Q: What does rev-vdW-DF2 give for the band of the O-C stretch of CH3 bonded to O (mixed with the bend of OH bonded to Hf and Si; the lower in wavenumber of 2 such; one mode per cell) at the reacting site after the step O-Hf(OMe)3* + H2S → O-Hf(OMe)2(SH)* + MeOH (earlier: Hf(OMe)4 monomer binds at O-H and loses OMe as MeOH) on hydroxylated (101) face of α-cristobalite SiO₂ with 4.9 OH nm⁻² present as single silanols (1.6 nm² cell) (remark: not checked against measurements; the product may have lower forms)?
A: The infrared intensity per cell for polarization perpendicular to the surface is 21 km/mol.